First-principles data

monoclinic Rb2Sb3Te6(110) surface (C2/m) by r2SCAN+rVV10 => surface energy γ 0.27 J m⁻²